1. La2TlIn (P4/mmm), (114) surface: DFT (r2SCAN) surface formation energy 0.84 J/m2
2. La7CrTi8Sb8O48 (P312), (0001) surface: DFT (r2SCAN) surface formation energy 1.18 J/m2